Simulation summary

1. PbBi₈Sc₇Te₂₄ in R3m: RPBE (remark: on (0001)) potential of zero charge in RPBE 0.03 V, double layer's capacitance in RPBE 9.9 μF/cm²